Simulation summary

| Formula | System | Theory | Remark | Result |
|---|---|---|---|---|
| clean (100) facet of the cubic polymorph of TaN (distorted structure) | surface Ta atom (bonded to H and 5 N; 0.5 Å below the adsorbate-free surface's top heavy atom) beside reacted HBr (split into Br (on Ta) and H (on Ta)), coverage 0.65 per nm² | PBEsol ΔSCF on r2SCAN+rVV10 geometries | its lab check passed, but had no case like this; the thin slab distorts; the surface is metastable, as it has a lower form; the slab is probably too thin, so it may be 0.4 eV off; other products may be lower | core-level Ta 4f7/2 binding-energy shift (relative to the substrate's own line) -0.33 eV |
| O-covered Ir(111) (0.25 ML, fcc sites, 2×2) | Ta atom (bonded to 5 Cl, and to O of the surface) of intact adsorbed TaCl5, coverage 0.98 per nm² | RPBE ΔSCF on r2SCAN+rVV10 geometries | not checked against measurements; at best metastable, as a reacted form is lower; a bond of the surface opens; less sure for a transition metal in a compound | core-level Ta 4f7/2 binding-energy shift (relative to Ta bonded to 5 Cl in gaseous TaCl5, after adding the adsorbate-free surface's work function) -3.26 eV |
| dried non-crystalline SiO2 with strained, surface-exposed Si and free OH at an areal density of 1.4 nm⁻² | Ta atom (in Cl5Ta; bonded to 5 Cl, and to O of the surface) of reacted TaCl5 (inserted into a surface Si-O bond), coverage 0.69 per nm² | HSE06 ΔSCF on r2SCAN+rVV10 geometries | not checked against measurements; one small patch, and a learned potential made the glass; the surface is metastable, as it has a lower form; other products may be lower; less sure for a transition metal in a compound | core-level Ta 4f7/2 binding-energy shift (relative to Ta bonded to 5 Cl in gaseous TaCl5) -1.02 eV |
| hydroxyl-covered (0001) face of alpha-Al2O3 bearing 15.3 bridged OH groups per square nanometre | Ta atom (bonded to 5 Cl, and to O of the surface) of intact adsorbed TaCl5, coverage 0.73 per nm² | PBEsol ΔSCF on r2SCAN+rVV10 geometries | not checked against measurements; a bond of the surface opens; less sure, as electrons probably drifted into a level that the hole pulls down; less sure for a transition metal in a compound | core-level Ta 4f7/2 binding-energy shift (relative to Ta bonded to 5 Cl in gaseous TaCl5) -2.58 eV |
| Ru(0001) (clean surface) | Ta atom (bonded to 5 N, and to 2 Ru of the surface) of intact adsorbed Ta(NMe2)5, coverage 0.99 per nm² | RPBE ΔSCF on r2SCAN+rVV10 geometries | not checked against measurements; at best metastable, as a reacted form is lower; less sure for a transition metal in a compound | core-level Ta 4f7/2 binding-energy shift (relative to Ta bonded to 5 N in gaseous Ta(NMe2)5, after adding the adsorbate-free surface's work function) -0.10 eV |
| bare Mo(110) | Ta atom (bonded to 5 Cl, and to 2 Mo of the surface) of intact adsorbed TaCl5, coverage 0.89 per nm² | r2SCAN ΔSCF on r2SCAN+rVV10 geometries | not checked against measurements; at best metastable, as a reacted form is lower; less sure for a transition metal in a compound | core-level Ta 4f7/2 binding-energy shift (relative to Ta bonded to 5 Cl in gaseous TaCl5, after adding the adsorbate-free surface's work function) -5.55 eV; initial-state part of the Ta 4f7/2 shift (relative to Ta bonded to 5 Cl in gaseous TaCl5, after adding the adsorbate-free surface's work function) -2.14 eV; final-state (screening) part of the Ta 4f7/2 shift (relative to Ta bonded to 5 Cl in gaseous TaCl5, after adding the adsorbate-free surface's work function) -3.41 eV |
| amorphous InGaZnO4 with 6.9 OH groups/nm² | Ta atom (bonded to 5 N, and to O of the surface) of intact adsorbed Ta(NMe2)5, coverage 0.86 per nm² | PBEsol ΔSCF on r2SCAN+rVV10 geometries | not checked against measurements; one small patch, and a learned potential made the glass; the surface is metastable, as it has a lower form; at best metastable, as a reacted form is lower; less sure for a transition metal in a compound | core-level Ta 4f7/2 binding-energy shift (relative to Ta bonded to 5 N in gaseous Ta(NMe2)5) 0.05 eV |